Computed values

phosphosilicate glass (PSG) with P:Si = 1:8 (Si32P4O74 model), reaction P-O + CH3OH → P-OCH3 + H-O of one molecule with one P-O bond, for one 1.56 Å bond taken as typical, with O (linking 1 P and 1 Si at 144°) displaced from the attacked P (4-fold coordinated by O) | r²SCAN+rVV10 (remark: this method missed its lab check on reaction energies; the glass is a bond-switching model) | ΔE_rxn (vs. free molecule + empty glass, negative = favourable) -0.13 eV